Computed values

## Rb3K2NpO6 (rubidium potassium neptunium oxide) [C2/m]
r²SCAN results
computed least direct gap with spin-orbit coupling: 1.27 eV

## Na3Bi2ScSe6 (sodium bismuth scandium selenide) [C2/m]
r2SCAN+rVV10 results
computed least direct gap with spin-orbit coupling: 1.65 eV

## Li2CaThS4 (lithium calcium thorium sulfide) [P2/m]
r²SCAN results
computed least direct gap with spin-orbit coupling: 2.52 eV

## Cs2NaBi intermetallic [P6_3/mmc]
r2SCAN+rVV10 results
computed least direct gap with spin-orbit coupling: 0.07 eV

## NbTeBr3 [P2/c]
r2SCAN+rVV10 results
computed least direct gap with spin-orbit coupling: 0.98 eV

## C14H22N2Sn [Cmcm]
r2SCAN+rVV10 results
computed least direct gap with spin-orbit coupling: 2.48 eV

## TlAgHfSe3 (thallium silver hafnium selenide) [P2_1/m]
r2SCAN+rVV10 results
computed least direct gap with spin-orbit coupling: 1.04 eV

## K2ThGeTe4 [P2/m]
r2SCAN+rVV10 results
computed least direct gap with spin-orbit coupling: 1.57 eV

## La2ThTaO6Cl3 [Pm]
r²SCAN results
computed least direct gap with spin-orbit coupling: 4.70 eV

## Cs5Au4Cl [Immm]
r²SCAN results
computed least direct gap with spin-orbit coupling: 2.56 eV

## K2SnF4 (potassium tin fluoride) [Fdd2]
r²SCAN results
computed least direct gap with spin-orbit coupling: 4.19 eV

## Na2HfGe2O7 [P-1]
r²SCAN results
computed least direct gap with spin-orbit coupling: 4.46 eV

## Bi3In5O12 (bismuth indium oxide) [Ia-3d]
r²SCAN results
computed least direct gap with spin-orbit coupling: 2.66 eV

## Rb3Na2PbF9 (rubidium sodium lead fluoride) [P-3m1]
r²SCAN results
computed least direct gap with spin-orbit coupling: 2.07 eV

## Ba2SiTe2Se2 [P21/m]
r2SCAN+rVV10 results
computed least direct gap with spin-orbit coupling: 1.77 eV

## KHTeOF4 [P2_1]
r²SCAN results
computed least direct gap with spin-orbit coupling: 5.94 eV

## RbKHgO [Imm2]
r2SCAN+rVV10 results
computed least direct gap with spin-orbit coupling: 1.33 eV

## PbIn2Cl4 [Pbam]
r2SCAN+rVV10 results
computed least direct gap with spin-orbit coupling: 2.30 eV

## Sb5O7F [C2/m]
r2SCAN+rVV10 results
computed least direct gap with spin-orbit coupling: 3.03 eV

## CaBiVO5 (calcium bismuth vanadium oxide) [Pbca]
r²SCAN results
computed least direct gap with spin-orbit coupling: 3.52 eV

## Cs2Pb2I5Br [Amm2]
r2SCAN+rVV10 results
computed least direct gap with spin-orbit coupling: 0.86 eV

## SrSn2GeBr8 [P2/m]
r2SCAN+rVV10 results
computed least direct gap with spin-orbit coupling: 2.48 eV

## Cs3RbAg2Sb2 (cesium rubidium silver antimonide) [Pm]
r2SCAN+rVV10 results
computed least direct gap with spin-orbit coupling: 1.36 eV

## KBi(SO4)Cl2 [P2_12_12_1]
r²SCAN results
computed least direct gap with spin-orbit coupling: 3.74 eV